Be3CdSe2Te2 [#5] by TM => formation enthalpy -0.47 eV per atom
Ti2NiGa [#123], on the lattice of Sc2NiGa by r²SCAN+rVV10 => density of states within about 0.2 eV of the Fermi energy 0.815 states/eV per atom, mean carrier speed at the Fermi energy 2.490 10⁵ m/s, DOS spin polarization near E_F 14.24 %, largest atomic spin magnetic moment 0.733 μB
LaCuP [#194] by SCAN => cell volume per atom 19.8 Å³/atom
HgZn7S6Se2 [#156] by r²SCAN => CBM effective mass 0.20 m_e
half-Heusler VNiSb, at 2.5 GPa by r²SCAN => cell volume per atom 16.5 Å³/atom
MgPb2SSe2 [#164] by PET-OMAD-S (machine-learned potential) => formation enthalpy -0.76 eV per atom
GaAlNAs [Cc] by GGA-PBEsol => formation enthalpy -0.54 eV per atom
GaInSSe [#160] by r²SCAN (remark: doubtful: the cell's symmetry or starting geometry may have kept it from a lower structure; without LO-TO splitting) => maximum zone-center phonon frequency (no LO-TO splitting) 236 cm-1
FrRb2H3 [#164] by GGA-PBEsol => cell volume per atom 28.0 Å³/atom
InGa2AlP4 [#38] by DD-r²SCANH => calculated E_g (direct) 2.279 eV
Na2HgBi [#63] by r²SCAN => cell volume per atom 28.6 Å³/atom
Kr [#223] by vdW-DF2 => calculated VBM–CBM gap 6.41 eV [experimental value: Kr (solid, Fm-3m): band gap 11.61 eV]
YGe [P21/m] by r²SCAN+SOC => density of states within about 0.4 eV of the Fermi energy 0.468 states/eV per atom
Ca4Zn [#139] by GGA-PBEsol => cell volume per atom 33.5 Å³/atom
BaSrAg [#107] by PET-MAD-S 1.6 (machine-learned potential) => elastic modulus C44 9.79 GPa, Hill-averaged Poisson ratio 0.264, v_L (polycrystal) 2.728 km/s, polycrystalline shear wave velocity 1.544 km/s, elastic Debye temperature θ_D 149.0 K
K2PtS2 [#71], +3% biaxial strain in the (010) plane, other dimensions held by GGA-PBEsol => static dielectric constant 11.0